Simulation summary

Q: What does PBE0-D3(BJ) give for the gas-phase reaction InH2Br → InH2 + Br?
A: The In-Br distance to the leaving ligand in the reactant is 2.481 Å, the total Wiberg-Mayer bond order to the leaving ligand is 0.97, the relaxed force constant of the bond that breaks is 168 N/m, the Bader charge on the leaving ligand in the reactant is -0.57 e and the electronic dissociation energy to unrelaxed fragments is 383 kJ/mol.